Simulation summary

TiSiO4 in Cmmm / RPBE+U / bulk modulus 220 GPa
La2Zr2O7 in Fd-3m, +1.5% uniaxial strain along [001] / DFT (r2SCAN) (remark: doubtful) / hole mass (harmonic mean over directions) 0.829 m_e
NbWMo2Se8 in P-6m2, -1.5% uniaxial strain along [1-100] / GFN1-xTB (tight binding) (remark: doubtful: it relaxed to a cell whose proportions differ from the given one's by over 8%) / volume 19 Å³/atom
Ag3FBr2 in P-3m1 / DFT (PBE) / shear modulus (Hill average) 7.09 GPa / Young's modulus (Hill average) 20.20 GPa / elastic constant C11 59.49 GPa / elastic constant C12 48.35 GPa / elastic constant C13 40.17 GPa / elastic constant C33 43.41 GPa